Calculated properties

Formula  Symmetry  System  Functional  Mean atomic volume [Å³ per atom]
CuZnO<sub>2</sub>  P3m1  -  GGA-PBEsol  11.5
YScGa2O6  P-3m1  +3% biaxial strain in the (10-10) plane  GGA-PBEsol  12.0